With r2SCAN+rVV10 on rescaled rev-vdW-DF2 geometries, we obtain for Cl in place of one Ru atom 4.2 Å below the Ru(0001) surface (remark: the same calculation in rev-vdW-DF2 missed its lab check on pure metals) a substitution energy (Cl taken from gaseous HCl minus ½ H2, Ru returned to solid Ru) of 4.53 eV. Calculations on SiH<sub>2</sub>F(a) → SiH<sub>2</sub>(a) + F(a) on the Si-terminated (111) face of TiSi<sub>2</sub>, Strukturbericht C54 with rev-vdW-DF2 yield a F-Si distance in the transition state (breaking bond) of 2.19 Å, a magnitude of the transition state's imaginary frequency (rigid slab) of 141 cm-1, a net Bader charge on the adsorbate in the transition state of -0.74 e and a zero-point correction to the forward barrier of -0.04 eV.